* rock-salt NaCl in Fm-3m, (210) surface, ending in NaCl over NaCl: r2SCAN meta-GGA empty surface states below conduction bottom 0.12 eV, tensile surface stress averaged over directions 0.2 N/m
* Be2ZnTe3 (010) surface in Cc, No. 9, ZnBeTe-terminated, with Te beneath: r2SCAN meta-GGA empty surface states below conduction bottom 0.24 eV, tensile surface stress averaged over directions 0.2 N/m